First-principles data

full-Heusler Ru2MnSi(1 1 1) slab, terminated by half a plane of Si, with Ru beneath; r2SCAN; shift of the outer Si atoms toward the vacuum, relative to the slab midplane: -0.28 Å
La2GaN3(0 1 0) slab [C2/c], terminated by half a plane of Ga4N2, with La2N3 beneath, from the bulk band edges; r2SCAN; VBM depth below vacuum: 4.0 eV
GeTe2(1 0 0) slab [I-42d], terminated by half a plane of Te, with Ge beneath; r2SCAN+rVV10; scalar surface stress ½ Tr f (positive if tensile): 0.4 N/m
Ga2O3 [Pbcn], O self-interstitial (O_i); HSE06; transition level ε(2+/0) measured from the VBM: 1.21 eV; transition level ε(2+/0) measured down from the CBM: 3.09 eV; transition level ε(0/2-) measured from the VBM: 3.44 eV; transition level ε(0/2-) measured down from the CBM: 0.86 eV